Calculated properties

Si_Cu at the (211) twin boundary in θ-CuAl2, substitutional at a Cu site 0.7 Å from the GB plane, one solute per 0.74 nm² by DFT (r2SCAN) (remark: not checked against measurements) → E_seg vs. substitutional solute in bulk CuAl2 (E_seg < 0: segregation favored) -0.16 eV
S substituting for Cu at the metastable form of the coincidence interface of Al-terminated θ-CuAl2(001) with Ta-terminated WC-type TaN(0001), one solute per 1.08 nm² of interface, lattice-matched at 3:15 surface cells with a 15° twist, mismatch strain of 0.1% and -3.7% taken up by TaN by RPBE (remark: not checked against measurements; an idealized interface, with no sites tried inside the TaN; the clean interface may be only metastable) → min E_seg vs. substitutional solute in bulk CuAl2 (E_seg < 0: segregation favored) -1.48 eV